| compound | space group | method | bulk elastic modulus [GPa] |
|---|---|---|---|
| Bi4Zn3Ni3O16 | No. 14 | r2SCAN+U | 102 |
| CoPd3Bi8 | P2/m | r2SCAN+rVV10 | 83 |
| MnPd2Ag | No. 139 | r2SCAN meta-GGA | 140 |
| Hf2ZnC | No. 194 | r2SCAN meta-GGA | 133 |
| Mg2CdSe3 | No. 9 | r2SCAN meta-GGA | 50 |
| Pd5Ag2Sn | No. 139 | r2SCAN meta-GGA | 150 |
| Sr3Cu4 | Cmcm | r2SCAN meta-GGA | 39 |
| rubidium beryllium phosphate | No. 33 | r2SCAN meta-GGA | 65 |
| samarium disilicate | No. 14 | r2SCAN meta-GGA | 115 |
| Na2ZnO2 | No. 14 | r2SCAN meta-GGA | 68 |
| elpasolite Cs2KInF6 | - | r2SCAN meta-GGA | 37 |
| Sr4Cu2O7 | No. 14 | r2SCAN+U | 105 |
| alpha-lithium aluminum oxide | - | r2SCAN meta-GGA | 156 |
| tetrafluorobenzene | No. 14 | r2SCAN+D4 | 10 |
| LaAg4Ga2 | No. 65 | DFT (PBEsol) | 93 |
| ZnBe3Se4 | No. 215 | r2SCAN meta-GGA | 76 |